WV3Se8 in Cm by r²SCAN+rVV10 -> mean atomic volume 21 Å^3/atom